DFT-r2SCAN run on B4Co4Y in P42/nmc, #137, (103) surface plane finished: γ_surf = 2.29 J m-2
DFT-r2SCAN run on Sc2Se4Zn spinel, (111) surface plane finished: γ_surf = 0.67 J m-2
DFT-r2SCAN run on Al3As5CdPb in P1, #1, (23-2) surface plane finished: γ_surf = 0.69 J m-2
DFT-r2SCAN run on BNTi3 in Pnma, #62, (100) surface plane finished: γ_surf = 2.83 J m-2
DFT-PBEsol run on ZrTiTc in P3m1, (10-11) surface finished: γ_surf = 2.26 J m-2
DFT-r2SCAN run on La2OSn in C2/c, #15, (010) surface plane finished: γ_surf = 0.57 J m-2
r2SCAN+rVV10 run on CeRb2S3 in C2/m, #12, (110) surface plane finished: γ_surf = 0.51 J m-2
DFT-r2SCAN run on Mo3B2 in P4/mbm, (201) surface finished: γ_surf = 2.81 J m-2
r2SCAN+rVV10 run on Ba3Bi3Y in Cmce, #64, (001) surface plane finished: γ_surf = 0.40 J m-2
DFT-r2SCAN run on hP12-WB2 in P63/mmc, (20-25) surface finished: γ_surf = 2.50 J m-2
r2SCAN+rVV10 run on tetraselenium tetranitride in C2/c, #15, (110) surface plane finished: γ_surf = 0.21 J m-2
DFT-r2SCAN run on Al4S20Sn3Ta3 in P1, #1, (001) surface plane finished: γ_surf = 0.04 J m-2
r2SCAN+rVV10 run on Cl6Li2Te in P-31m, #162, (10-12) surface plane finished: γ_surf = 0.17 J m-2
DFT-r2SCAN run on Pt2Zn in I4/mmm, #139, (101) surface plane finished: γ_surf = 1.74 J m-2
DFT-r2SCAN run on Cr7N32SnTiZn23 in Cm, #8, (100) surface plane, non-spin-polarized (remark: may be polar) finished: γ_surf = 1.34 J m-2
r2SCAN+rVV10 run on ordered Ta0.75Nb0.25 in Fm-3m, #225, (331) surface plane finished: γ_surf = 2.98 J m-2
DFT-r2SCAN run on normal spinel magnesium orthostannate, (100) surface plane finished: γ_surf = 1.64 J m-2
DFT-r2SCAN run on AgGa2LiO4 in P-3m1, #164, (01-14) surface plane finished: γ_surf = 1.09 J m-2
r2SCAN+rVV10 run on BaSn2Bi in R-3m, (20-25) surface finished: γ_surf = 0.56 J m-2
DFT-r2SCAN run on Ca2CoTaO6 in P21/c, (10-1) surface, no spin finished: γ_surf = 1.67 J m-2
DFT-r2SCAN run on N4OPY3 in I4/mcm, #140, (111) surface plane finished: γ_surf = 1.64 J m-2
DFT (LDA) run on Si4Y5 in Pnma, #62, (121) surface plane finished: γ_surf = 1.44 J m-2
r2SCAN+rVV10 run on BeZr4Ta2Br12 in P-1, (11-1) surface finished: γ_surf = 0.30 J m-2
DFT-PBEsol run on Ru7Sb2Si2Zr4 in Cmm2, #35, (100) surface plane finished: γ_surf = 1.83 J m-2
DFT-r2SCAN run on As16In14MnNaZn in C2, #5, (110) surface plane finished: γ_surf = 0.53 J m-2
DFT-r2SCAN run on chalcopyrite GaAlAs2 in I-42d, (101) surface finished: γ_surf = 1.05 J m-2
DFT-PBEsol run on ordered Zr0.2Ti0.8N in I4/m, #87, (001) surface plane finished: γ_surf = 1.44 J m-2
r2SCAN+rVV10 run on S3Sc2Tl in P-3m1, #164, (0001) surface plane finished: γ_surf = 0.35 J m-2
DFT-r2SCAN run on ordered Cs2Li2CuGaSe2.5S1.5 in P1, #1, (010) surface plane finished: γ_surf = 0.39 J m-2
DFT-r2SCAN run on Co8Li3Si8Ta5Ti3 in Amm2, #38, (011) surface plane, non-spin-polarized (remark: may be polar) finished: γ_surf = 2.55 J m-2
r2SCAN+D4 run on As2SSe2 in Pnma, #62, (301) surface plane finished: γ_surf = 0.19 J m-2
r2SCAN+rVV10 run on LaReO4(CO3) in Iba2, (010) surface finished: γ_surf = 0.24 J m-2